DFT results

[ωB97X-D3(BJ)] formation of Ti(CH3CH(CH3)O)3(SiH3) and SiH3OCH(CH3)2 from Ti(CH3CH(CH3)O)4 and Si2H6 in the gas phase: S(products) − S(reactants) at 298 K and 1 bar = 33.4 J/(mol K), ZPE contribution to the enthalpy of reaction = 1.9 kJ mol⁻¹
[ωB97X-D3(BJ)] protonolysis reaction InFI2(g) + HI(g) → InI3(g) + HF(g): S(products) − S(reactants) at 298 K and 1 bar = -19.3 J/(mol K), ZPE contribution to the enthalpy of reaction = 7.2 kJ mol⁻¹
[ωB97X-D3(BJ)] gas-phase abstraction reaction of Nb(CH3O)5 with OH to give Nb(CH3O)4(HCHO) and H2O: S(products) − S(reactants) at 298 K and 1 bar = 14.7 J/(mol K), ZPE contribution to the enthalpy of reaction = -5.3 kJ mol⁻¹
[PBE0-D3(BJ)] gas-phase reaction LaCp2(nPr) → LaCp2 + nPr (remark: not checked against measurements): reaction entropy at a temperature of 298 K and a pressure of 1 bar = 196 J/(mol K)
[ωB97X-D3(BJ)] the gas-phase abstraction Cu(Me-amd) + Cl → Cu(CH3NC(CH2)NCH3) + HCl, Me-amd: N,N'-dimethylacetamidinate: S(products) − S(reactants) at 298 K and 1 bar = 16.4 J/(mol K), ZPE contribution to the enthalpy of reaction = -18.3 kJ mol⁻¹
[ωB97X-D3(BJ)] protonolysis channel of the gas-phase NbBr5 + (CH3)2NNH2 reaction leading to Nb(CH3N(CH3)NH)Br4 + HBr: S(products) − S(reactants) at 298 K and 1 bar = -24.8 J/(mol K), ZPE contribution to the enthalpy of reaction = -12.4 kJ mol⁻¹
[ωB97X-D3(BJ)] protonolysis reaction SiH2Cl2(g) + CH3C(O)OH(g) → SiH2ClOC(CH3)(O)(g) + HCl(g): S(products) − S(reactants) at 298 K and 1 bar = -20.9 J/(mol K), ZPE contribution to the enthalpy of reaction = -11.0 kJ mol⁻¹
[ωB97X-D3(BJ)] gas-phase oxidative addition Rh(MeCp) + HBr → RhH(MeCp)Br: S(products) − S(reactants) at 298 K and 1 bar = -153.5 J/(mol K), ZPE contribution to the enthalpy of reaction = 11.2 kJ mol⁻¹